Simulation summary

Within DFT-r2SCAN, ZrPtZn2 (F-43m) is found to have a shear elastic modulus of 27.1 GPa, an elastic modulus (E) of 76.6 GPa, a Poisson's coefficient ν of 0.41, a theoretical density of 10.7 g cm⁻³, a K of 150 GPa and an A^U of 4.0.

HfH₂S (R3m) was studied in DFT-HSE06, where its computed minimum vertical gap between the valence and conduction bands equals 1.18 eV, its computed E_g (with SOC) equals 1.00 eV and its computed lowest direct energy gap with spin–orbit effects equals 1.05 eV.

Within DFT-HSE06, WMo₃Te₂Se₆ (P-6m2) is found to have a computed bandgap energy of 0.89 eV.

Within DFT-r2SCAN, CaCu₃In₂ (Cmcm) is found to have a volume per atom of 19.3 Å³/atom.

Ba5Nb3O3F20 (P63/m) was studied in DFT-HSE06, where its computed minimum vertical gap between the valence and conduction bands equals 2.99 eV.

Within DFT-r2SCAN, CeMgRuRh (Pmmm) is found to have an absolute value of the nuclear quadrupole coupling constant of ruthenium of 128 MHz, a highest pure quadrupole resonance frequency of ruthenium of 37.0 MHz, an electric field gradient V_zz at Rh of -8.44 ×10²¹ V/m² and a η_Q(Rh) of 0.38.

RbNiBr₃ (rubidium nickel tribromide) (P6₃/mmc) was studied in r2SCAN+U+rVV10, where its hole effective mass in the ab plane equals 1.8 m_0 and its hole effective mass along [001] equals 6.4 m_0.

Ca₂Ni₃AgAs₄ (P-4m2) was studied in DFT-r2SCAN, where its plasma energy ħω_p equals 3.77 eV, its RMS Fermi velocity equals 5.36 ×10⁵ m/s, its bulk resistivity × electron mean free path equals 19.3 ×10⁻¹⁶ Ω m², its plasma frequency along the direction where it is lowest equals 2.81 eV, its largest principal plasma frequency equals 4.17 eV and its ρλ product along the best axis equals 15.6 ×10⁻¹⁶ Ω m².

Within r2SCAN+U+rVV10, CsIn₂CrCl₆ (Pmn2₁) is found to have an electric field gradient V_zz at Cs of 8.73 ×10²¹ V/m², a η_Q(Cs) of 0.26, an absolute value of the nuclear quadrupole coupling constant of cesium of 0.724 MHz, a highest pure quadrupole resonance frequency of cesium of 0.154 MHz, an electric field gradient V_zz at In of 3.48 ×10²¹ V/m² and a η_Q(In) of 0.51.

Sr₂NiPd₃Ge₄ (P-4m2) was studied in DFT-r2SCAN, where its mean Bader basin volume V_Bader of Sr equals 18.0 Å³, its mean Bader basin volume V_Bader of Ni equals 16.0 Å³, its mean Bader basin volume V_Bader of Pd equals 21.5 Å³ and its mean Bader basin volume V_Bader of Ge equals 19.1 Å³.

Nb₆FeGa₂ (P-62m) was studied in DFT-r2SCAN (remark: metallic, and in good metals electrons carry most of the heat), where its Pugh's ratio B/G equals 2.11, its longitudinal sound velocity equals 5.80 km/s, its sound velocity v_T (shear mode) equals 3.13 km/s, its average sound velocity equals 3.49 km/s, its Debye characteristic temperature equals 407 K and its minimum phonon thermal conductivity equals 1.0 W/(m·K).

NbIr₂Te₆ (C2/m) was studied in r2SCAN+rVV10, where its mean Bader charge on iridium atoms equals -0.37 e, its mean Bader charge on niobium atoms equals 1.18 e and its mean Bader charge on tellurium atoms equals -0.07 e.